Calculated properties

r²SCAN predicts that a defect pair of substitutional Mg on the Si site and substitutional B on the Si site in 4H-CSi (#186) (4H polytype, charge 0, C1 symmetry, atom: the defect's B, with 4 C as neighbours) (remark: the ground state's spin is unsure) has an Einstein wavenumber ν̃_E in the stiffest direction with the remaining atoms held fixed of 662 cm⁻¹, a middle principal Einstein frequency of the atom with the rest of the lattice held fixed of 612 cm⁻¹ and an Einstein wavenumber along the softest principal axis (all other atoms fixed) of 528 cm⁻¹.